First-principles data

| Compound | Symmetry | Theory | Remark | ε_s |
|---|---|---|---|---|
| half-Heusler ZrPdGe | F4̄3m | AM05 | doubtful | 22.6 |